Relaxed structures from a DFT study of a free-standing (001) film of 10 cation layers cut from rutile (P42/mnm) GeO2; 2×2 cell, with 4 HF taken up on each face per 78 Å² cell

They can include metastable forms, forms that only their symmetry keeps from distorting, and reference structures, such as a clean host or a free molecule. Many lattices were held, and may come from another functional. Learned potentials proposed many of the starting structures, and made any amorphous part.

A film (8 F, 40 Ge, 8 H and 80 O atoms), relaxed in r2SCAN+rVV10:
136
Lattice="8.8083 0 0 0 8.8083 0 0 0 30.6" pbc="T T F"
H 1.175 4.361 6.993
F 4.176 4.638 7.344
F 8.385 0.475 7.414
O 0.432 3.875 7.376
F 4.496 8.558 7.416
H 1.319 1.717 8.147
H 7.431 2.721 8.14
H 5.802 6.057 8.118
O 5.799 1.414 8.921
O 3.054 3.014 8.937
O 1.365 5.789 8.933
O 7.462 7.425 8.915
O 1.327 1.188 8.963
O 7.503 3.202 8.979
Ge 4.241 4.329 9.049
Ge 0.197 4.449 9.031
O 5.695 5.631 8.98
Ge 8.636 8.75 9.049
Ge 4.609 0.14 9.077
F 3.119 7.529 9.081
Ge 2.256 2.205 10.335
Ge 6.568 2.219 10.341
Ge 2.129 6.579 10.347
Ge 6.683 6.599 10.323
O 3.562 0.84 10.394
O 7.932 0.896 10.422
O 0.887 3.501 10.427
O 5.254 3.565 10.4
O 7.978 5.238 10.39
O 3.52 5.291 10.416
O 5.295 7.921 10.398
O 0.853 7.965 10.391
O 1.38 1.338 11.803
O 5.731 1.339 11.826
O 3.086 3.055 11.833
O 7.443 3.057 11.808
O 1.327 5.74 11.842
O 5.776 5.756 11.794
O 3.038 7.452 11.808
O 7.488 7.464 11.825
Ge 0.018 0.015 11.854
Ge 4.417 4.423 11.855
Ge 8.802 4.381 11.854
Ge 4.397 8.773 11.859
Ge 2.215 2.2 13.248
Ge 6.6 2.193 13.248
Ge 6.619 6.602 13.244
O 3.547 0.839 13.275
O 7.964 0.865 13.27
O 0.853 3.531 13.273
O 5.274 3.557 13.274
O 7.949 5.246 13.274
O 3.56 5.27 13.274
Ge 2.202 6.603 13.255
O 5.26 7.934 13.273
O 0.867 7.958 13.276
Ge 0.006 0 14.714
O 1.354 1.345 14.697
O 5.752 1.338 14.697
O 7.464 3.05 14.696
O 3.066 3.055 14.697
Ge 0.001 4.397 14.715
Ge 4.414 4.402 14.714
O 1.349 5.744 14.699
O 5.758 5.75 14.696
O 3.061 7.456 14.703
O 7.468 7.462 14.694
Ge 4.405 8.802 14.719
O 7.961 0.848 16.146
O 3.548 0.852 16.15
Ge 2.204 2.201 16.128
Ge 6.614 2.195 16.127
O 0.859 3.549 16.146
O 5.267 3.544 16.147
O 3.555 5.255 16.143
O 7.956 5.26 16.147
Ge 2.207 6.599 16.133
Ge 6.609 6.607 16.126
O 0.864 7.946 16.146
O 5.26 7.949 16.147
Ge 4.406 0.001 17.599
O 5.763 1.332 17.565
O 1.335 1.352 17.572
O 7.482 3.046 17.569
O 3.054 3.06 17.567
Ge 0.005 4.411 17.595
Ge 4.404 4.399 17.59
O 1.365 5.743 17.576
O 5.743 5.751 17.569
O 3.075 7.452 17.576
O 7.452 7.467 17.569
Ge 0.011 8.79 17.591
O 7.95 0.83 19.028
O 3.541 0.868 19.017
Ge 2.187 2.213 18.987
Ge 6.626 2.185 18.981
O 5.275 3.519 18.998
O 0.871 3.581 19.042
O 3.563 5.229 19.042
O 7.958 5.282 19.009
Ge 2.242 6.588 19
Ge 6.586 6.608 18.989
O 0.861 7.93 19.018
O 5.249 7.961 19.048
O 1.293 1.329 20.421
O 5.77 1.36 20.439
O 3.054 3.035 20.448
O 7.519 3.082 20.411
O 5.734 5.7 20.433
O 7.444 7.449 20.441
Ge 4.404 0.061 20.517
Ge 4.447 4.305 20.5
Ge 0.006 4.461 20.508
O 1.364 5.77 20.465
O 3.076 7.487 20.459
Ge 8.778 8.772 20.489
Ge 2.261 2.019 21.792
Ge 6.57 2.391 21.793
F 3.53 5.267 21.76
Ge 6.692 6.435 21.798
Ge 2.02 6.843 21.797
O 5.369 7.882 21.849
O 3.582 0.844 21.926
O 7.767 0.891 21.875
O 1.022 3.526 21.875
O 5.234 3.526 21.922
O 8.003 5.248 21.908
O 0.758 8.04 21.926
H 8.272 0.839 22.701
H 0.533 3.584 22.71
H 4.965 8.025 22.716
F 1.735 1.787 23.432
F 7.153 2.678 23.411
F 6.4 6.43 23.505
O 2.395 6.66 23.481
H 3.043 5.955 23.607

A film (8 F, 40 Ge, 8 H and 80 O atoms), relaxed in r2SCAN+rVV10:
136
Lattice="8.8083 0 0 0 8.8083 0 0 0 30.4" pbc="T T F"
H 8.152 3.571 7.015
F 8.616 0.222 7.118
O 0.048 4.219 7.141
F 3.989 4.872 7.186
F 4.874 8.273 7.208
H 1.411 1.651 7.906
H 5.786 6.077 7.91
H 3.035 7.151 7.919
O 5.726 1.378 8.7
O 3.041 3.031 8.696
O 5.724 5.59 8.747
O 1.431 5.853 8.695
O 7.446 7.417 8.713
O 3.092 7.653 8.747
Ge 4.591 0.042 8.829
O 1.273 1.241 8.772
Ge 4.217 4.351 8.829
Ge 0.233 4.593 8.825
Ge 8.63 8.731 8.823
F 7.466 3.083 8.863
Ge 2.259 2.208 10.104
Ge 6.504 2.165 10.122
Ge 2.163 6.643 10.132
Ge 6.66 6.606 10.114
O 3.559 0.842 10.182
O 7.898 0.878 10.189
O 0.877 3.535 10.162
O 5.234 3.558 10.172
O 7.969 5.248 10.157
O 3.527 5.319 10.201
O 5.281 7.901 10.21
O 0.839 7.976 10.178
Ge 8.807 0.025 11.631
O 5.717 1.336 11.623
O 1.352 1.362 11.573
O 7.427 3.048 11.58
O 3.066 3.071 11.605
Ge 4.411 4.424 11.633
Ge 8.786 4.369 11.623
O 5.78 5.74 11.58
O 1.32 5.75 11.604
O 3.028 7.47 11.593
O 7.481 7.461 11.612
Ge 4.383 8.794 11.64
Ge 2.2 2.205 13.023
Ge 6.598 2.206 13.031
O 0.842 3.536 13.046
O 7.941 5.246 13.047
O 3.55 5.276 13.049
Ge 2.18 6.6 13.031
Ge 6.609 6.606 13.026
O 3.53 0.848 13.057
O 7.95 0.868 13.051
O 5.258 3.556 13.053
O 5.243 7.937 13.053
O 0.857 7.967 13.051
Ge 8.804 0.002 14.492
O 5.742 1.343 14.475
O 1.338 1.351 14.474
O 3.05 3.062 14.472
O 7.454 3.056 14.479
Ge 4.4 4.405 14.491
Ge 8.798 4.402 14.491
O 1.335 5.746 14.477
O 5.748 5.75 14.475
O 3.045 7.458 14.477
O 7.458 7.463 14.474
Ge 4.393 8.804 14.496
O 7.947 0.849 15.923
O 3.535 0.854 15.926
Ge 2.191 2.204 15.904
Ge 6.6 2.197 15.906
O 5.253 3.546 15.924
O 0.846 3.552 15.923
O 3.542 5.258 15.92
O 7.943 5.263 15.924
Ge 2.197 6.602 15.91
Ge 6.596 6.609 15.906
O 0.852 7.948 15.923
O 5.246 7.951 15.925
O 5.749 1.334 17.343
O 1.321 1.354 17.349
O 7.468 3.048 17.347
O 3.04 3.062 17.344
O 5.729 5.753 17.347
O 7.438 7.469 17.348
Ge 4.392 0.003 17.377
Ge 4.391 4.4 17.367
Ge 8.8 4.414 17.372
O 1.352 5.745 17.352
O 3.061 7.455 17.354
Ge 8.806 8.792 17.369
O 7.936 0.832 18.806
O 3.526 0.869 18.794
Ge 2.172 2.214 18.765
Ge 6.612 2.187 18.76
O 5.261 3.521 18.776
O 0.856 3.583 18.819
O 3.549 5.23 18.819
O 7.945 5.283 18.787
Ge 2.227 6.59 18.778
Ge 6.572 6.609 18.767
O 0.847 7.931 18.795
O 5.235 7.963 18.826
O 1.279 1.33 20.198
O 5.755 1.361 20.216
O 3.039 3.037 20.226
O 7.504 3.083 20.19
O 5.719 5.701 20.211
O 1.349 5.772 20.243
O 3.061 7.489 20.237
O 7.43 7.45 20.22
Ge 4.39 0.061 20.294
Ge 4.433 4.307 20.277
Ge 8.8 4.462 20.286
Ge 8.763 8.774 20.267
F 3.514 5.269 21.537
Ge 2.248 2.019 21.569
Ge 6.553 2.392 21.571
Ge 6.676 6.436 21.577
Ge 2.005 6.845 21.575
O 5.355 7.883 21.626
O 3.569 0.844 21.703
O 7.753 0.894 21.652
O 1.008 3.526 21.652
O 5.218 3.528 21.699
O 7.988 5.249 21.686
O 0.743 8.042 21.705
H 8.255 0.837 22.48
H 0.521 3.588 22.489
H 4.949 8.026 22.493
F 1.725 1.789 23.211
F 7.125 2.671 23.194
F 6.383 6.429 23.282
O 2.377 6.66 23.259
H 3.025 5.956 23.385

A film (8 F, 40 Ge, 8 H and 80 O atoms), relaxed in r2SCAN+rVV10:
136
Lattice="8.8083 0 0 0 8.8083 0 0 0 30.9" pbc="T T F"
H 3.259 4.43 7.014
H 8.294 3.487 7.23
F 8.799 0.175 7.428
O 0.086 4.228 7.378
O 3.998 4.919 7.399
F 4.881 8.278 7.455
H 5.809 6.069 8.163
H 3.098 7.11 8.178
O 5.739 1.37 8.949
O 3.045 3.023 8.961
O 5.734 5.591 9.004
O 1.426 5.839 8.952
O 7.428 7.396 8.952
O 3.094 7.646 8.989
Ge 4.589 0.043 9.074
F 1.286 1.283 9.105
F 7.486 3.081 9.1
Ge 4.228 4.351 9.056
Ge 0.239 4.561 9.074
Ge 8.621 8.669 9.096
O 3.557 0.838 10.428
O 7.922 0.878 10.423
Ge 2.285 2.225 10.371
Ge 6.511 2.168 10.365
O 0.884 3.52 10.42
O 5.246 3.557 10.417
O 7.978 5.24 10.406
Ge 2.184 6.623 10.377
Ge 6.654 6.587 10.364
O 0.857 7.97 10.422
O 3.543 5.311 10.453
O 5.286 7.9 10.457
O 1.367 1.361 11.832
O 7.439 3.042 11.827
O 5.791 5.739 11.832
O 3.036 7.468 11.84
Ge 0.016 0.03 11.882
O 5.73 1.331 11.866
O 3.081 3.07 11.866
Ge 4.424 4.422 11.878
Ge 8.797 4.369 11.872
O 1.331 5.747 11.853
O 7.493 7.462 11.852
Ge 4.393 8.789 11.885
O 3.543 0.847 13.305
O 7.96 0.868 13.299
Ge 2.21 2.203 13.28
Ge 6.606 2.205 13.278
O 0.853 3.535 13.297
O 5.27 3.556 13.302
O 7.952 5.246 13.296
O 3.563 5.275 13.298
Ge 2.192 6.597 13.279
Ge 6.624 6.609 13.274
O 5.256 7.936 13.299
O 0.867 7.966 13.3
Ge 0.007 0.002 14.742
O 5.754 1.343 14.723
O 1.349 1.35 14.728
O 3.061 3.062 14.725
O 7.465 3.056 14.727
Ge 0.001 4.402 14.74
Ge 4.412 4.407 14.74
O 1.346 5.747 14.726
O 5.761 5.752 14.722
O 3.056 7.458 14.725
O 7.471 7.464 14.722
Ge 4.404 8.805 14.741
O 3.548 0.856 16.173
O 7.96 0.851 16.173
Ge 2.202 2.207 16.158
Ge 6.613 2.199 16.156
O 5.266 3.548 16.173
O 0.858 3.555 16.174
O 3.556 5.26 16.17
O 7.955 5.265 16.173
Ge 2.209 6.603 16.159
Ge 6.609 6.61 16.154
O 0.864 7.949 16.173
O 5.26 7.953 16.17
Ge 4.407 0.005 17.618
O 5.763 1.338 17.593
O 1.335 1.359 17.6
O 3.054 3.066 17.596
O 7.482 3.051 17.598
Ge 0.001 4.419 17.622
Ge 4.406 4.401 17.619
O 1.365 5.746 17.602
O 5.743 5.755 17.597
O 3.075 7.456 17.601
O 7.453 7.471 17.596
Ge 0.012 8.796 17.62
O 3.54 0.877 19.032
Ge 2.188 2.22 19.02
Ge 6.629 2.189 19.013
O 5.279 3.526 19.031
O 7.957 5.288 19.045
Ge 2.241 6.592 19.026
Ge 6.581 6.619 19.014
O 0.863 7.935 19.045
O 7.95 0.832 19.058
O 0.871 3.586 19.065
O 3.569 5.236 19.071
O 5.249 7.971 19.065
O 1.299 1.339 20.445
O 7.517 3.082 20.44
Ge 4.386 0.08 20.526
O 5.772 1.354 20.47
O 3.053 3.043 20.481
Ge 4.442 4.308 20.533
Ge 0.022 4.45 20.533
O 5.732 5.719 20.475
O 1.37 5.774 20.493
O 3.089 7.488 20.478
O 7.449 7.462 20.474
Ge 8.796 8.789 20.521
Ge 2.259 2.024 21.842
Ge 6.566 2.385 21.823
F 3.529 5.283 21.797
Ge 6.751 6.419 21.801
Ge 2.048 6.844 21.824
F 5.325 7.889 21.792
O 3.587 0.841 21.936
O 7.772 0.891 21.908
O 1.018 3.53 21.893
O 5.239 3.536 21.949
O 8.022 5.223 21.945
O 0.77 8.03 21.946
H 8.305 0.89 22.721
H 0.541 3.607 22.735
F 7.135 2.673 23.445
O 1.695 1.798 23.501
F 6.452 6.613 23.47
O 2.382 6.693 23.52
H 3.122 6.091 23.668
H 2.185 1.059 23.886

A film (8 F, 40 Ge, 8 H and 80 O atoms), relaxed in r2SCAN+rVV10:
136
Lattice="8.8083 0 0 0 8.8083 0 0 0 30" pbc="T T F"
F 3.962 0.464 6.997
F 4.853 3.978 6.993
F 8.367 4.867 6.996
F 0.448 8.382 6.993
H 3.077 2.72 7.71
H 7.118 3.086 7.709
H 7.481 7.124 7.71
H 2.713 7.49 7.709
O 1.35 1.394 8.511
O 5.791 1.358 8.51
O 7.613 3.104 8.543
O 3.097 3.215 8.544
O 1.387 5.762 8.51
O 5.755 5.798 8.511
O 3.209 7.508 8.543
O 7.501 7.62 8.544
Ge 0.179 0.063 8.638
Ge 4.459 0.187 8.639
Ge 4.584 4.467 8.638
Ge 0.055 4.591 8.639
Ge 6.611 2.142 9.913
Ge 2.135 2.214 9.914
Ge 2.207 6.546 9.913
Ge 6.539 6.618 9.914
O 3.523 0.919 10.005
O 7.981 0.855 9.981
O 5.316 3.53 10.004
O 0.848 3.584 9.981
O 3.577 5.259 9.981
O 7.927 5.323 10.005
O 0.912 7.934 10.004
O 5.252 7.988 9.981
Ge 4.388 0.003 11.442
O 5.754 1.335 11.413
O 1.327 1.357 11.413
O 7.468 3.045 11.384
O 3.037 3.072 11.385
Ge 4.4 4.395 11.442
Ge 8.792 4.407 11.442
O 1.349 5.739 11.413
O 5.731 5.761 11.413
O 3.064 7.449 11.384
O 7.442 7.476 11.385
Ge 8.804 8.799 11.442
Ge 2.195 2.21 12.829
Ge 6.607 2.201 12.829
Ge 2.203 6.606 12.829
Ge 6.599 6.614 12.829
O 3.537 0.86 12.856
O 7.948 0.853 12.859
O 5.257 3.544 12.856
O 0.846 3.551 12.86
O 3.544 5.257 12.859
O 7.941 5.265 12.856
O 0.853 7.948 12.856
O 5.25 7.955 12.86
Ge 4.4 0.005 14.299
Ge 8.806 0.004 14.3
O 1.342 1.35 14.28
O 5.746 1.35 14.28
O 3.054 3.061 14.278
O 7.457 3.061 14.277
Ge 4.402 4.408 14.3
Ge 8.804 4.409 14.299
O 1.342 5.754 14.28
O 5.747 5.754 14.28
O 3.053 7.465 14.277
O 7.458 7.465 14.278
O 3.545 0.859 15.728
O 7.949 0.859 15.729
Ge 2.2 2.205 15.709
Ge 6.603 2.203 15.708
O 0.852 3.552 15.731
O 5.256 3.551 15.73
O 3.545 5.263 15.729
O 7.949 5.263 15.728
Ge 2.198 6.607 15.708
Ge 6.604 6.609 15.709
O 0.852 7.956 15.73
O 5.256 7.956 15.731
O 1.343 1.356 17.149
O 7.452 3.062 17.148
O 5.747 5.76 17.149
O 3.048 7.466 17.148
Ge 0.002 0.007 17.179
O 5.739 1.348 17.152
O 3.056 3.069 17.152
Ge 4.407 4.411 17.179
Ge 8.802 4.401 17.179
O 1.335 5.752 17.152
O 7.46 7.473 17.152
Ge 4.398 8.806 17.179
O 3.531 0.852 18.595
O 7.958 0.875 18.595
Ge 2.2 2.219 18.566
Ge 6.59 2.205 18.565
O 0.837 3.541 18.624
O 5.269 3.569 18.624
O 3.554 5.279 18.595
O 7.935 5.256 18.595
Ge 2.186 6.609 18.566
Ge 6.604 6.623 18.566
O 5.241 7.945 18.624
O 0.864 7.973 18.624
O 5.726 1.289 20.003
O 1.377 1.355 20.027
O 7.455 3.029 20.026
O 3.117 3.084 20.002
O 1.322 5.693 20.003
O 5.781 5.76 20.027
O 3.051 7.434 20.026
O 7.522 7.489 20.002
Ge 0.008 0.068 20.095
Ge 8.742 4.399 20.095
Ge 4.412 4.472 20.095
Ge 4.338 8.803 20.095
Ge 6.663 2.021 21.368
Ge 2.387 2.149 21.368
Ge 2.259 6.425 21.368
Ge 6.791 6.553 21.368
O 3.554 0.814 21.497
O 7.997 0.853 21.497
O 0.897 3.397 21.466
O 5.414 3.51 21.465
O 7.958 5.219 21.497
O 3.593 5.257 21.497
O 5.301 7.801 21.466
O 1.01 7.914 21.466
H 4.913 3.521 22.296
H 0.886 3.899 22.296
H 0.508 7.925 22.296
H 5.29 8.303 22.296
F 6.157 1.735 23.007
F 2.672 2.654 23.007
F 1.753 6.139 23.007
F 7.077 7.058 23.007

A film (8 F, 40 Ge, 8 H and 80 O atoms), relaxed in r2SCAN+rVV10:
136
Lattice="8.8083 0 0 0 8.8083 0 0 0 30.2" pbc="T T F"
F 3.969 0.459 6.989
F 4.874 3.958 6.992
F 8.367 4.87 6.992
F 0.464 8.367 6.99
H 3.088 2.711 7.705
H 7.119 3.085 7.706
H 7.493 7.114 7.706
H 2.717 7.486 7.705
O 1.356 1.389 8.504
O 5.798 1.352 8.505
O 7.62 3.098 8.536
O 3.102 3.211 8.536
O 1.394 5.755 8.504
O 5.759 5.793 8.505
O 3.215 7.503 8.537
O 7.507 7.614 8.537
Ge 0.186 0.056 8.632
Ge 4.465 0.182 8.632
Ge 4.591 4.46 8.633
Ge 0.06 4.587 8.632
Ge 6.618 2.136 9.908
Ge 2.14 2.209 9.907
Ge 2.214 6.54 9.907
Ge 6.544 6.613 9.908
O 7.987 0.848 9.975
O 3.528 0.914 9.998
O 5.322 3.523 9.999
O 0.853 3.579 9.974
O 3.583 5.252 9.975
O 7.932 5.318 9.999
O 0.918 7.927 9.998
O 5.258 7.983 9.975
O 5.76 1.329 11.407
O 1.333 1.351 11.406
O 7.475 3.038 11.379
O 3.043 3.066 11.379
Ge 4.406 4.388 11.437
Ge 8.797 4.402 11.436
O 1.355 5.733 11.407
O 5.737 5.755 11.407
O 3.07 7.443 11.378
O 7.447 7.47 11.379
Ge 0.002 8.792 11.436
Ge 4.393 8.807 11.435
O 3.541 0.854 12.849
Ge 2.199 2.204 12.824
Ge 6.613 2.195 12.825
Ge 2.209 6.6 12.824
Ge 6.603 6.608 12.825
O 7.953 0.846 12.854
O 0.851 3.544 12.854
O 5.262 3.537 12.852
O 3.549 5.251 12.854
O 7.946 5.258 12.851
O 0.858 7.941 12.851
O 5.255 7.949 12.854
O 1.347 1.342 14.275
O 5.751 1.343 14.276
O 3.058 3.054 14.273
O 7.462 3.053 14.274
Ge 0.001 4.401 14.294
Ge 4.406 4.402 14.296
O 1.347 5.746 14.275
O 5.752 5.746 14.276
O 3.058 7.458 14.273
O 7.463 7.457 14.275
Ge 0.001 8.805 14.296
Ge 4.404 8.807 14.292
O 7.951 0.849 15.726
O 3.549 0.851 15.723
Ge 2.203 2.198 15.704
Ge 6.607 2.195 15.707
O 0.854 3.545 15.727
O 5.262 3.544 15.727
O 3.551 5.256 15.726
O 7.951 5.256 15.723
Ge 2.202 6.599 15.705
Ge 6.607 6.601 15.708
O 0.854 7.945 15.727
O 5.261 7.947 15.723
O 1.343 1.344 17.144
O 5.743 1.341 17.149
O 3.058 3.061 17.148
O 7.458 3.051 17.149
O 3.051 7.459 17.145
Ge 4.412 4.402 17.177
Ge 8.8 4.399 17.172
O 1.342 5.742 17.15
O 5.754 5.751 17.152
O 7.464 7.461 17.153
Ge 0.003 8.803 17.177
Ge 4.407 8.794 17.168
O 3.533 0.851 18.579
O 7.95 0.851 18.597
Ge 2.199 2.204 18.561
Ge 6.592 2.195 18.569
O 0.844 3.527 18.61
O 5.273 3.56 18.623
O 7.942 5.244 18.6
O 3.567 5.275 18.594
Ge 2.195 6.6 18.565
Ge 6.603 6.621 18.575
O 5.243 7.943 18.616
O 0.859 7.953 18.624
O 1.374 1.341 20.016
O 5.727 1.292 20.01
O 7.469 3.013 20.027
O 3.109 3.077 19.993
O 1.346 5.675 20
O 5.792 5.736 20.045
O 3.058 7.433 20.022
O 7.514 7.454 20.03
Ge 0.004 0.049 20.095
Ge 4.319 0.022 20.077
Ge 8.781 4.361 20.076
Ge 4.406 4.453 20.096
F 5.282 7.896 21.344
Ge 6.679 2.018 21.38
Ge 2.39 2.141 21.37
O 5.396 3.489 21.448
Ge 2.272 6.425 21.369
Ge 6.844 6.427 21.374
O 3.54 0.81 21.492
O 7.986 0.818 21.498
O 0.91 3.351 21.465
O 8.043 5.157 21.504
O 3.606 5.261 21.495
O 1.009 7.895 21.455
H 4.94 3.559 22.302
H 0.879 3.854 22.294
H 0.546 7.954 22.304
F 2.7 2.665 23.002
F 1.795 6.173 23.02
F 6.349 1.928 23.078
O 6.774 6.83 23.06
H 6.162 7.561 23.211

A film (8 F, 40 Ge, 8 H and 80 O atoms), relaxed in r2SCAN+rVV10:
136
Lattice="8.8083 0 0 0 8.8083 0 0 0 30.7" pbc="T T F"
H 3.432 8.373 6.978
O 4.166 0.173 7.128
F 0.267 8.552 7.108
F 4.829 3.995 7.165
F 8.331 4.909 7.19
H 3.053 2.743 7.884
H 7.151 3.08 7.893
H 7.45 7.136 7.885
O 1.379 1.377 8.69
O 5.848 1.433 8.682
O 7.656 3.108 8.722
O 3.11 3.206 8.733
O 1.387 5.739 8.695
O 5.744 5.804 8.692
O 7.518 7.594 8.738
Ge 0.179 0.07 8.806
Ge 4.577 0.236 8.812
Ge 4.58 4.471 8.818
Ge 0.055 4.59 8.817
F 3.11 7.481 8.842
Ge 2.148 2.204 10.092
Ge 6.645 2.171 10.111
Ge 2.175 6.519 10.11
Ge 6.552 6.606 10.09
O 5.269 7.991 10.14
O 3.551 0.904 10.157
O 7.993 0.86 10.159
O 5.331 3.544 10.186
O 0.856 3.573 10.171
O 3.572 5.257 10.164
O 7.928 5.308 10.195
O 0.905 7.926 10.177
O 1.346 1.341 11.591
O 5.762 1.333 11.586
O 7.479 3.043 11.577
O 3.052 3.059 11.563
Ge 4.405 4.395 11.621
Ge 8.802 4.399 11.626
O 1.346 5.733 11.608
O 5.731 5.767 11.592
O 3.062 7.442 11.57
O 7.446 7.473 11.563
Ge 0.002 8.792 11.617
Ge 4.385 8.802 11.609
O 7.956 0.85 13.037
O 3.545 0.856 13.031
Ge 2.203 2.203 13.01
Ge 6.607 2.191 13.014
O 0.854 3.542 13.043
O 5.264 3.541 13.036
O 3.546 5.25 13.041
O 7.945 5.257 13.038
Ge 2.212 6.607 13.018
Ge 6.604 6.612 13.008
O 0.857 7.943 13.037
O 5.255 7.953 13.032
Ge 0.003 0 14.479
Ge 4.405 0 14.474
O 1.35 1.343 14.461
O 5.751 1.343 14.463
O 3.061 3.054 14.459
O 7.462 3.053 14.46
Ge 0 4.403 14.481
Ge 4.407 4.402 14.48
O 1.347 5.749 14.464
O 5.75 5.75 14.459
O 3.06 7.461 14.463
O 7.462 7.461 14.458
O 3.551 0.853 15.906
O 7.954 0.853 15.91
Ge 2.204 2.199 15.892
Ge 6.61 2.198 15.894
O 0.856 3.546 15.913
O 5.262 3.546 15.911
O 3.55 5.256 15.91
O 7.952 5.257 15.91
Ge 2.203 6.6 15.894
Ge 6.608 6.602 15.888
O 0.857 7.949 15.912
O 5.262 7.95 15.906
O 1.346 1.347 17.335
O 5.749 1.345 17.334
O 3.058 3.059 17.334
O 7.461 3.057 17.336
O 1.343 5.749 17.337
O 5.75 5.75 17.333
O 3.057 7.462 17.333
O 7.465 7.463 17.332
Ge 4.408 4.399 17.36
Ge 8.807 4.401 17.36
Ge 0.006 8.806 17.36
Ge 4.408 8.803 17.35
Ge 6.602 6.615 18.747
O 3.543 0.856 18.766
O 7.955 0.855 18.778
Ge 2.198 2.209 18.757
Ge 6.601 2.201 18.756
O 0.852 3.544 18.8
O 5.263 3.549 18.806
O 3.552 5.262 18.777
O 7.948 5.256 18.783
Ge 2.2 6.608 18.754
O 0.86 7.955 18.807
O 5.255 7.951 18.794
O 1.366 1.329 20.207
O 5.761 1.298 20.203
O 7.487 3.034 20.207
O 3.09 3.052 20.201
O 1.353 5.71 20.196
O 5.766 5.725 20.205
O 3.09 7.438 20.207
O 7.502 7.455 20.206
Ge 4.358 0.029 20.253
Ge 8.804 0.041 20.275
Ge 4.378 4.426 20.273
Ge 8.79 4.402 20.271
Ge 6.774 6.452 21.53
F 5.338 7.863 21.531
Ge 2.347 2.088 21.582
Ge 6.725 2.055 21.566
O 0.937 3.438 21.611
O 5.357 3.451 21.607
Ge 2.309 6.452 21.561
O 0.998 7.892 21.619
O 3.593 0.807 21.663
O 7.981 0.806 21.683
O 3.605 5.246 21.682
O 8.004 5.204 21.686
H 5.066 3.71 22.493
H 0.73 3.778 22.493
H 0.615 8.05 22.493
F 6.605 6.72 23.211
F 6.601 2.205 23.287
O 2.292 2.31 23.327
F 1.962 6.363 23.258
H 2.916 1.688 23.722

A film (8 F, 40 Ge, 8 H and 80 O atoms), relaxed in r2SCAN+rVV10:
136
Lattice="8.8083 0 0 0 8.8083 0 0 0 30" pbc="T T F"
F 3.98 0.476 6.995
F 4.828 3.925 6.996
F 8.385 4.88 6.995
F 0.424 8.33 6.996
H 5.765 1.693 7.716
H 3.042 2.711 7.716
H 1.361 6.097 7.716
H 7.446 7.115 7.716
O 1.346 1.39 8.503
O 7.462 3.014 8.504
O 5.75 5.794 8.503
O 3.058 7.418 8.504
Ge 0.191 0.052 8.634
O 5.714 1.205 8.552
O 3.093 3.199 8.552
Ge 8.616 4.353 8.635
Ge 4.595 4.456 8.634
O 1.309 5.609 8.552
O 7.498 7.603 8.552
Ge 4.212 8.757 8.635
Ge 2.128 2.21 9.912
Ge 6.679 2.195 9.912
Ge 2.275 6.599 9.912
Ge 6.532 6.614 9.912
O 7.972 0.83 9.975
O 3.507 0.902 10.002
O 5.3 3.502 10.002
O 0.835 3.574 9.975
O 3.567 5.235 9.975
O 7.911 5.306 10.002
O 0.896 7.907 10.002
O 5.24 7.978 9.975
Ge 4.412 0.025 11.438
O 1.319 1.346 11.411
O 5.777 1.345 11.38
O 3.03 3.059 11.38
O 7.488 3.059 11.411
Ge 0.008 4.429 11.438
Ge 4.395 4.38 11.438
O 1.373 5.749 11.38
O 5.724 5.75 11.411
O 3.084 7.463 11.411
O 7.434 7.464 11.38
Ge 8.799 8.784 11.438
Ge 2.192 2.204 12.827
Ge 6.616 2.201 12.827
Ge 2.211 6.605 12.827
Ge 6.596 6.608 12.827
O 7.946 0.843 12.856
O 3.553 0.872 12.852
O 5.255 3.533 12.852
O 0.862 3.562 12.856
O 3.542 5.247 12.856
O 7.957 5.276 12.852
O 0.85 7.937 12.852
O 5.266 7.966 12.856
Ge 4.405 0.005 14.296
O 1.344 1.345 14.275
O 5.753 1.349 14.276
O 3.055 3.056 14.276
O 7.464 3.061 14.275
Ge 0 4.409 14.296
Ge 4.403 4.4 14.296
O 5.748 5.749 14.275
O 1.349 5.753 14.276
O 3.06 7.465 14.275
O 7.459 7.46 14.276
Ge -0.001 8.805 14.296
O 3.546 0.86 15.726
O 7.955 0.854 15.726
Ge 2.199 2.206 15.706
Ge 6.61 2.2 15.706
O 5.262 3.546 15.726
O 0.853 3.552 15.726
O 3.551 5.258 15.726
O 7.95 5.264 15.726
Ge 2.205 6.604 15.706
Ge 6.603 6.61 15.706
O 0.858 7.951 15.726
O 5.257 7.956 15.726
O 5.755 1.333 17.149
O 1.339 1.36 17.146
O 7.469 3.046 17.146
O 3.053 3.074 17.149
O 1.351 5.737 17.149
O 5.744 5.765 17.146
O 3.064 7.45 17.146
O 7.457 7.478 17.149
Ge 0.009 0.002 17.175
Ge 4.395 0 17.175
Ge 4.413 4.406 17.175
Ge 8.799 4.404 17.175
O 3.522 0.857 18.59
O 7.979 0.858 18.621
Ge 2.194 2.228 18.564
Ge 6.614 2.179 18.564
O 0.829 3.548 18.621
O 5.286 3.55 18.59
O 3.575 5.262 18.621
O 7.926 5.261 18.59
Ge 2.21 6.583 18.564
Ge 6.598 6.632 18.564
O 0.882 7.954 18.59
O 5.233 7.952 18.621
O 5.709 1.301 19.999
O 1.366 1.373 20.026
O 7.442 3.033 20.026
O 3.099 3.104 20
O 1.304 5.706 19.999
O 5.77 5.777 20.026
O 3.038 7.437 20.026
O 7.503 7.509 20
Ge 0.073 0.009 20.089
Ge 4.477 4.414 20.089
Ge 8.735 4.396 20.089
Ge 4.331 8.8 20.089
O 7.915 0.999 21.45
Ge 2.395 2.15 21.367
Ge 6.413 2.255 21.367
O 0.893 3.407 21.45
O 3.511 5.403 21.45
Ge 6.799 6.555 21.367
Ge 2.008 6.659 21.367
O 5.297 7.811 21.45
O 3.548 0.811 21.498
O 5.26 3.595 21.497
O 7.952 5.216 21.498
O 0.856 7.999 21.498
H 7.964 0.509 22.285
H 0.844 3.898 22.285
H 3.56 4.913 22.285
H 5.248 8.302 22.285
F 6.178 1.725 23.005
F 2.631 2.682 23.005
F 1.773 6.129 23.005
F 7.035 7.086 23.005
